compound; space group; case; method; result; measured
Ta8Fe; I4/mmm; (110) surface; DFT-r2SCAN; surface energy 2.52 J m⁻²; -
La3RhSn; #62; -; DFT-r2SCAN; "middle principal plasma frequency normalised by the highest 0.93; flat-surface absorptance averaged over the solar spectrum 47 %; visible light transmittance of a film 10 nm thick 28 %; plasmonic figure of merit −ε′/ε″ at 633 nm 0.00; reflectance R at λ = 633 nm 53 %; reflectivity difference ΔR between polarisations at λ = 633 nm 10 points"; -
InSeBr (indium selenide bromide); #14; -; DFT-HSE06; "birefringence Δn (λ = 248 nm, HSE06 bands) 0.590; HSE06 refractive index at 248 nm 2.97"; -
double perovskite barium lutetium tantalate; -; -; DFT-r2SCAN; cell volume per atom 14.7 Å³ per atom; -
shandite-type Ni3Sn2S2; #166; -; r2SCAN+rVV10; "calculated density 7.08 g/cm³; energy above the convex hull of competing phases 3 meV/atom; atomization energy per atom 4.39 eV per atom; DOS at EF 0.40 per eV per atom"; density 6.97 g/cm³ (rhombohedral, calculated from X-ray cell)
Sr5NbN5; Pbcm; -; HSE06, with r2SCAN's spin-orbit correction; calculated bandgap of the photodiode absorber 2.08 eV; -
Sc4SbTe4; C2/m; -; r2SCAN+rVV10; "⟨ε2^inter⟩ (λ = 800–2500 nm) 4.2; average 700–1350 nm optical absorption per particle volume for a small spherical nanoparticle in water 3.8 μm² per μm³; average 400–700 nm optical absorption per particle volume for a small spherical nanoparticle in water 12.0 μm² per μm³"; -
Cs3PdF5; #127; -; DFT-HSE06; calculated band-gap energy 4.72 eV; -